Simulation summary

Task: estimate the PBE+D3(BJ) result for a sheet of BiSb3Se3Te3 (+3% uniaxial strain in its plane, at right angles to a shortest lattice vector, other dimensions held) (remark: doubtful).
Answer: ionization potential 5.7 eV

Task: estimate the optB88-vdW result for a two-dimensional (2D) nanosheet of tin disulfide.
Answer: ionization potential 7.0 eV

Q: What does r2SCAN+SOC give for a sheet of WTe2?
A: The ionization potential is 4.6 eV.

Task: estimate the PBEsol result for a two-dimensional (2D) nanosheet of bismuth selenide.
Answer: ionization potential 5.6 eV

Q: What does LDA give for a sheet of Sn2SSe3 (remark: doubtful)?
A: The ionization potential is 6.3 eV.

Task: estimate the LDA+SOC result for a sheet of TiSSe (on the lattice of HfSSe) (remark: doubtful).
Answer: ionization potential 5.7 eV

Q: What does HSE03 give for a sheet of InGaSSe (+1% uniaxial strain along a shortest lattice vector) (remark: doubtful)?
A: The ionization potential is 6.4 eV.

Q: What does PBE give for a sheet of BiSbS3 (remark: doubtful)?
A: The ionization potential is 6.2 eV.